{"compound": "Y8CP3Se3", "space_group": "#166", "system": "zirconium at the yttrium position (ZrY) (6-fold site), 1 of 16 replaced", "method": "PBEsol", "density of states N(E) averaged over approximately EF ± 0.4 eV [states/eV per atom]": 0.489}
{"compound": "ordered PbSn2Zn0.5Hg0.5Se4", "space_group": "#12", "method": "vdW-DF2", "remark": "doubtful: it includes the strain energy of another functional's geometry", "mixing enthalpy with respect to P2/m PbSn2HgSe4 and P2/m PbSn2ZnSe4 [meV per atom]": 1.997}
{"compound": "AlPd11Sn4", "space_group": "#40", "system": "two widely spaced dopants", "method": "SG4", "remark": "doubtful: it includes the strain energy of another functional's geometry", "pair interaction energy (negative = attractive) [eV]": 0.580}
{"compound": "zinc silicon nitride", "space_group": "#160", "system": "neutral interstitial zinc (Zn_i), 28-site supercell, all Δμ = 0 relative to the elemental phases", "method": "PBEsol+D3(BJ)", "remark": "doubtful: it includes the strain energy of another functional's geometry", "formation energy E_f [eV]": 4.72}
{"compound": "beta-gallium nitride", "system": "cobalt at the gallium position (CoGa), 1 of 16 replaced", "method": "PBEsol", "net μ_spin per cell [Bohr magnetons]": 4, "highest spin moment of any atom [Bohr magnetons]": 2.550}
{"compound": "lutetium(III) telluride", "space_group": "#70", "system": "neutral interstitial hydrogen atom (H_i), supercell size: 40 atoms, chemical potential limit: Te-rich", "method": "PET-OMat-S+D3(BJ) (machine-learned potential)", "formation energy E_f [eV]": 0.94}
{"compound": "LuAP", "space_group": "#74", "system": "neutral missing oxygen atom (VO) (3-fold site), 40-site supercell, all Δμ = 0 relative to the elemental phases", "method": "optB88-vdW", "remark": "doubtful: it includes the strain energy of another functional's geometry", "formation energy E_f [eV]": 7.13}
{"compound": "La4SbSe2S", "space_group": "#74", "system": "(110)-oriented surface, 15.2 Å slab", "method": "HISS", "WF [eV]": 2.61}
{"compound": "Pt6Ge3Si", "space_group": "Amm2", "system": "(010) surface, 7.0 Å film", "method": "PBEsol", "WF [eV]": 4.93}
{"compound": "Sn3Si6C", "space_group": "Imm2", "method": "MGGAC", "density of states N(E) averaged over approximately EF ± 0.2 eV [states/eV per atom]": 0.128}
{"compound": "ordered Cd0.6Zn0.4Te0.2Se0.8", "space_group": "#8", "method": "Stillinger-Weber (force field)", "compression modulus [GPa]": 57}
{"compound": "Y6GaSn2", "space_group": "#189", "system": "neutral missing tin atom (VSn), 27-site supercell, all Δμ = 0 relative to the elemental phases", "method": "LDA", "remark": "doubtful: it includes the strain energy of another functional's geometry", "formation energy E_f [eV]": 3.45}
{"compound": "Ti6PtSn", "space_group": "#200", "system": "neutral missing platinum atom (VPt), 32-site supercell, all Δμ = 0 relative to the elemental phases", "method": "PBEsol", "formation energy E_f [eV]": 5.46}
{"compound": "CuAl11", "space_group": "#12", "method": "SevenNet-l3i5 (machine-learned potential)", "remark": "without LO-TO splitting", "top zone-centre optical mode [cm⁻¹]": 281}
{"compound": "Pt5Cu4", "space_group": "#139", "system": "(110)-oriented surface, 11.4 Å slab", "method": "HSE06", "density of states N(E) averaged over approximately EF ± 0.2 eV [states/eV per atom]": 0.532}
{"compound": "chalcopyrite CdSnSb2", "system": "(110)-oriented surface, 18.4 Å slab", "method": "r²SCAN+SOC", "electron affinity [eV]": 4.39}
{"compound": "DyNi2P2", "space_group": "#139", "method": "HISS", "computed bandgap energy [eV]": 0.00}
{"compound": "Na2MoCl5F", "space_group": "#8", "method": "LDA", "remark": "doubtful: it includes the strain energy of another functional's geometry", "mixing enthalpy with respect to P-31m Na2MoF6 and P-31m Na2MoCl6 [meV per atom]": 9.164}
{"compound": "TiTa4Mo5", "space_group": "#123", "system": "(110)-oriented surface, 6.8 Å slab", "method": "r2SCAN", "specific surface energy [J m⁻²]": 2.82}
{"compound": "V2Se5", "space_group": "Pmmn", "method": "HSE06+D3", "lattice parameter a [Å]": 4.463, "cell parameter along the b axis [Å]": 14.50, "ρ [g cm⁻³]": 4.010, "average distance from each atom to its closest neighbor [Å]": 2.241, "V–neighbour distance averaged over the 5 closest atoms [Å]": 2.378}
{"compound": "stannite-type Cu2HgGeS4", "system": "boron at the mercury position (BHg), 1 of 4 replaced", "method": "PET-OMat-S+D3(BJ) (machine-learned potential)", "substitution energy [eV]": 0.93}
{"compound": "La6PtSe5", "space_group": "#12", "system": "(010)-oriented surface, 6.4 Å slab", "method": "r²SCAN+SOC", "E_vac − E_VBM [eV]": 2.63}
{"compound": "Pb5SnS5Te", "space_group": "#156", "system": "neutral interstitial lithium atom (Li_i), supercell of 36 atoms", "method": "rVV10", "density of states N(E) averaged over approximately EF ± 0.4 eV [states/eV per atom]": 0.203}
{"compound": "La2Cu3Ga", "space_group": "#69", "system": "neutral lanthanum antisite on the gallium site (LaGa), 36-site supercell, all Δμ = 0 relative to the elemental phases", "method": "PBEsol", "formation energy E_f [eV]": 1.84}
{"compound": "Nb4O5", "space_group": "#137", "system": "iron at the niobium position (FeNb), 1 of 16 replaced", "method": "mBEEF", "spin polarisation of the electronic states near the Fermi level [%]": -0.75, "net μ_spin per cell [Bohr magnetons]": 1.178, "highest spin moment of any atom [Bohr magnetons]": 3.272}
{"compound": "CsMnVCl6", "space_group": "P312", "system": "neutral Cu interstitial, 27-atom cell, from the pure elements", "method": "r2SCAN", "remark": "doubtful: the run may have ended in a false, metastable or unconverged electronic or spin state", "formation energy E_f [eV]": -0.11}
{"compound": "ordered Zr0.5Ti0.5I2", "system": "neutral titanium antisite on the zirconium site (TiZr) in a sheet, supercell of 36 atoms", "method": "PBEsol", "electron affinity [eV]": 3.84}
{"compound": "GaPSSe3", "space_group": "#1", "system": "tellurium at the sulfur position (TeS), 1 of 6 replaced", "method": "r²SCAN-L", "remark": "doubtful: it includes the strain energy of another functional's geometry", "substitution energy [eV]": 0.77}
{"compound": "Fe8Co2Si", "space_group": "C2/m", "system": "(100) surface, 6.9 Å film", "method": "r2SCAN", "density of states N(E) averaged over approximately EF ± 0.2 eV [states/eV per atom]": 0.628, "spin polarisation of the electronic states near the Fermi level [%]": -42.29, "highest spin moment of any atom [Bohr magnetons]": 2.929}
{"compound": "Ti6CoS2", "space_group": "#157", "system": "neutral missing titanium atom (VTi) (12-fold site), supercell of 27 atoms", "method": "r2SCAN", "average outward displacement of the defect's nearest neighbors [Å]": -0.065, "largest displacement of a host atom [Å]": 0.275}
{"compound": "Ti2RuSi2", "space_group": "P4/mbm", "system": "(100) surface, 12.3 Å film", "method": "LDA", "remark": "doubtful: it includes the strain energy of another functional's geometry", "specific surface energy [J m⁻²]": 2.63}
{"compound": "Pd9Sn2Bi", "space_group": "#123", "method": "BEEF-vdW", "density of states N(E) averaged over approximately EF ± 0.4 eV [states/eV per atom]": 0.374}